With r²SCAN, we obtain for gamma-triphosphorus pentanitride (remark: with a line 90% as strong at 1162 cm⁻¹) a strongest Raman line between 700 and 1400 cm⁻¹ of 899 cm⁻¹.